Simulation summary

The (111) CTB in cubic AlAs (F4̄3m, no. 216) (a rotation twin) was studied in DFT-r2SCAN, where its normal displacement across the fault (positive for expansion) equals 0.01 Å and its potential energy offset for electrons across the fault, cation-face side minus anion-face side equals 0.024 eV.